IrGaO$_{4}$ in I4$_{1}$md, C substitutional on O (CO) (next to 2 Ga and 1 Ir), 12.5% C; LDA; density of states within about 0.4 eV of the Fermi level: 0.371 states/eV per atom
LaIrSn in P31m; mBEEF; density of states within about 0.4 eV of the Fermi level: 0.567 states/eV per atom
filled skutterudite NdFe₄P₁₂; SOGGA11; density of states within about 0.4 eV of the Fermi level: 0.923 states/eV per atom; spin polarisation near the Fermi level: 28.15 %; largest spin moment on one atom: 2.888 μB
CrFe$_{2}$Al in P4/mmm, neutral vacant Al site (VAl), 32-atom cell; r²SCAN+rVV10 (remark: doubtful: the cells may be in different spin or electronic states, so their differences needn't come from the stated change); density of states within about 0.4 eV of the Fermi level: 0.832 states/eV per atom; spin polarisation near the Fermi level: -8.88 %; net spin moment of the cell: 2.623 μB; largest spin moment on one atom: 2.271 μB
SrMg$_{9}$Y$_{2}$ in R-3m, neutral Mg antisite on the Y site (MgY), 48-atom cell; HSE06; density of states within about 0.4 eV of the Fermi level: 0.603 states/eV per atom
LaPt$_{4}$Zn in Cmmm, Mg substitutional on Zn (MgZn), 1 in 6; r²SCAN+SOC; density of states within about 0.4 eV of the Fermi level: 0.429 states/eV per atom
TiTaMn$_{4}$ in F-43m, Mg substitutional on Mn (MgMn), 1 in 16; PBEsol; density of states within about 0.4 eV of the Fermi level: 1.277 states/eV per atom; spin polarisation near the Fermi level: 8.93 %; net spin moment of the cell: 5.078 μB; largest spin moment on one atom: 0.485 μB
AlB2-type ScB$_{2}$ in P6/mmm, O substitutional on B (OB), 1 in 16; PBEsol; density of states within about 0.4 eV of the Fermi level: 0.264 states/eV per atom